First-principles data

Within DFT (PBEsol), YPdGa2 in R-3m is found to have a density of electronic states g(E) within roughly 0.2 eV on either side of the Fermi level of 0.444 states/eV per atom, an average band velocity magnitude at E_F of 5.628 10⁵ m/s, a Hill-averaged shear modulus G_H of 39.11 GPa, an E_VRH of 103.3 GPa, a C11 of 190.3 GPa and a C12 of 89.51 GPa. Rh4Ti in I4/mmm, #139 was studied in LAK, where its volume equals 15.0 A^3/atom.